First-principles data

reaction HfCp2Cl2* + H* → HfCpCl2* + CpH* on Hf/N-terminated HfN(100) / RPBE//rev-vdW-DF2 (remark: a lower minimum lies just before the saddle; only an estimate, as no saddle converged) / activation barrier from the separately adsorbed reactants: 1.83 eV
wurtzite gallium nitride, Mg_Ga-Cd_Ga complex, charge -1, spin 1/2, about Cs symmetry, nucleus: Mg with 4 N at 2.02 to 2.05 Å, part of the defect, 2.05 Å from the atom with the most spin / DFT-HSE06 (remark: the isotropic part lacks core polarization) / principal ²⁵Mg hyperfine value (smallest in size): 2.61 MHz / principal ²⁵Mg hyperfine value (middle in size): 4.30 MHz / principal ²⁵Mg hyperfine value (largest in size): 4.42 MHz
Q³ α-cristobalite SiO2(101) surface (4.9 SiOH nm⁻²), band of the O-H stretch of hydrogen-bonded OH bonded to Si (the higher in wavenumber of 2 such; one mode per cell) at the reacting site after the step Ru(chd)(CO)3 → Ru(chd)(CO)2* + CO (chd = 1,3-cyclohexadiene), lateral cell size 1.6 nm² / DFT-PBEsol (remark: the product may have lower forms) / mean length of the stretching bonds: 0.979 Å
MgO(s) in Fm-3m, etch reaction MgO(s) + 2 HCl(g) + 2 CH3CN(g) → MgCl2(CH3CN)2(g) + H2O(g) / ωB97M-V//r2SCAN+rVV10 (remark: only r2SCAN+rVV10 has a lab check's verdict) / overall reaction energy per atom removed: -0.40 eV
amorphous Ga2O3 (a-Ga2O3), Ga atom (bonded to 4 O; to 5 O without the defect; 2.05 Å from the defect) at an O vacancy (charge 0; the missing O was bonded to 3 Ga; nearest metals Ga at 1.5 Å, Ga at 1.6 Å, Ga at 2.1 Å, Ga at 3.2 Å and Ga at 3.4 Å) / DFT-r2SCAN (remark: not checked against measurements; a learned potential made the glass; with the core hole its sign may differ) / initial-state Ga 1s binding-energy shift (relative to its element's mean in the defect-free film): 0.80 eV / initial-state Ga 1s binding-energy shift (relative to the same atom without the defect): 0.68 eV
adsorbate-free Ir(111) surface, ordered monolayer of the alkyne C10H18 (R-C≡CH → RCC* + ½ H2, R = octyl), grafting density 3.93 molecules/nm², 1 per simulation cell / rev-vdW-DF2 / number of gauche bonds in the tails: 0 per cell / mean number of bonds to the surface: 5 per molecule / mean bond length from the molecule's C to the surface's Ir: 2.16 Å
amorphous InGaZnO4 of low density (5.24 g/cm³), In atom (neighbours O at 2.06, 2.08, 2.09, 2.17 and 2.28 Å; nearest metal Zn at 3.12 Å; 6.07 Å from the defect) at an O vacancy holding one H (charge 0; as H on metal; the missing O was bonded to 2 In and 1 Ga; nearest metals Ga at 1.9 Å, In at 2.3 Å, In at 2.4 Å, In at 2.9 Å and Ga at 3.2 Å) / HSE06 on r2SCAN geometries (remark: a learned potential made the glass; this form is never the stable one in HSE06) / net s spin on the atom (in its PAW sphere): 0.004 electrons / net p spin on the atom (in its PAW sphere): 0.001 electrons / net d spin on the atom (in its PAW sphere): 0.000 electrons
A-type lanthana, V_O-Si_La complex, charge +3, at a 4-fold site of O, 6-fold site of O and a 4-fold site of O, C1 symmetry, local vibrational mode: the highest of 4 / HSE06 at r2SCAN's lattice (remark: its lab check passed, but had no case like this) / harmonic wavenumber: 853 cm-1